hydrogenated amorphous silicon, with 10% H (modelled as H12Si108), one Xe atom, at one cell's bottleneck, in a ring of 15 Si atoms, centred 1.26 Å from the nearest atom of the undisturbed glass, closest contact Xe to H 2.64 Å, at the transition state by r²SCAN+rVV10 (remark: a learned potential made the glass) => net charge on the Xe atom by Bader partitioning 0.00 e, largest single-atom displacement of the glass network 2.07 Å, deformation energy of the glass 3.34 eV
Si4O5N2 in the amorphous state, one Xe atom, at one cell's bottleneck, in a ring of 8 Si, 1 N and 7 O atoms, centred 1.84 Å from the nearest atom of the undisturbed glass, closest contact Xe to O 2.61 Å, at the transition state by r²SCAN+rVV10 (remark: a learned potential made the glass) => net charge on the Xe atom by Bader partitioning 0.07 e, largest single-atom displacement of the glass network 0.90 Å, deformation energy of the glass 2.29 eV